Zr<sub>3</sub>Cl<sub>4</sub>F<sub>2</sub>, freestanding sheet / DFT (PBEsol) / ω<sub>max</sub>(Γ) of the simulation cell: 412.1 1/cm
LaScH<sub>4</sub> (lanthanum scandium hydride) in R-3m / DFT (PBE) / cell parameter a: 3.672 Å / lattice parameter c: 18.44 Å / density: 4.348 g/cc / avg. NN distance r<sub>NN</sub>: 2.147 Å / shortest interatomic contact: 2.036 Å
ZnAlInSe4 in I-4 / HSE06@PBE / calculated largest spacing between adjacent energy levels near the Fermi level: 2.508 eV / calculated E<sub>gap</sub> (HOMO-LUMO): 2.508 eV
Tl<sub>2</sub>NiSnTe<sub>4</sub> (thallium nickel tin telluride) in I-42m, (100) surface plane, d<sub>slab</sub> = 12.5 Å / DFT (PBEsol) / workfunction: 4.74 eV